Simulation summary

Task: estimate the HISS result for full-Heusler TiRu2Ga.
Answer: calculated band gap 0.00 eV

Q: What does r2SCAN meta-GGA give for cubic Ca1 Co1 H6 K1 (space group No. 216)?
A: The mass density is 2.452 g/cm³, the mean NN distance is 1.777 angstrom, the a is 7.310 angstrom and the mean distance d_avg of the 12 nearest atoms from the K site is 2.600 angstrom.

Task: estimate the AM05 result for rhombohedral Ga6 In1 P7 (space group No. 160) (remark: doubtful: it includes the strain energy of another functional's geometry).
Answer: heat of formation -0.37 eV atom⁻¹

Q: What does DFT (PBEsol) give for LiBiOSe (space group P4/nmm) (-2.25% biaxial strain in the (001) plane) (remark: without LO-TO splitting)?
A: The highest phonon wavenumber at q = 0 (without LO–TO splitting) is 482 cm-1.

Task: estimate the SOGGA result for RhNiP (space group F-43m).
Answer: N(E) within ~0.2 eV of E_F 0.513 states/eV per atom, mean Fermi speed 4.616 10⁵ m/s, Hill shear modulus 71.88 GPa, Hill Young's modulus E_H 195.9 GPa, elastic constant C11 347.8 GPa and elastic constant C12 183.1 GPa

Q: What does r2SCAN meta-GGA give for monoclinic As1 Cu1 Ge2 Sb2 (space group No. 8)?
A: The a is 7.237 angstrom, the b-axis lattice constant is 12.45 angstrom, the c is 4.189 angstrom, the mass density is 5.691 g/cm³, the mean NN distance is 2.453 angstrom and the mean interatomic distance between arsenic and its 4 nearest neighbouring atoms is 2.402 angstrom.

Task: estimate the r2SCAN meta-GGA result for trigonal Al2 As1 P1 (space group No. 156) (under uniaxial strain of +1.5% in the [0001] direction).
Answer: energy relative to the unstrained structure 2.385 meV per atom and uniaxial tensile stress (negative in compression) 2.368 GPa

Q: What does DFT (PBEsol) give for triclinic Cu1 O6 Sc3 (space group No. 2) (ε_biax = +3% in the (010) plane)?
A: The atomic volume is 11.1 A^3/atom.

Task: estimate the PET-MAD-S 1.6 (machine-learned potential) result for rhombohedral KBrF6 (potassium hexafluorobromate) (space group No. 148).
Answer: atomic volume 14.5 A^3/atom

Task: estimate the HSEsol result for Sr2NbO4 (space group I4/mmm) (+2% uniaxial strain along [110], other dimensions held).
Answer: calculated band gap 0.00 eV

Task: estimate the DFT (PBEsol) result for trigonal Hg1 Se2 Zn1 (space group No. 156).
Answer: heat of formation -0.40 eV atom⁻¹

Q: What does DFT (PBEsol) give for rhombohedral Au1 Pd1 (space group No. 166)?
A: The N(E) within ~0.4 eV of E_F is 0.852 states/eV per atom and the highest zone-center phonon frequency of the computed cell is 199.8 cm-1.